DFT results

Within GGA-PBEsol, AgYSeS [#8] is found to have an electron band mass of 1.00 m_e.
Within r²SCAN, ScKTe₂ (scandium potassium telluride) [#113] is found to have an electron band mass of 0.59 m_e.
Within GGA-PBEsol, Sr₂CsO₆I [#148] is found to have an electron band mass of 0.55 m_e.
MgNb2S6 [C2/m] was studied in r²SCAN, where its electron band mass equals 1.05 m_e.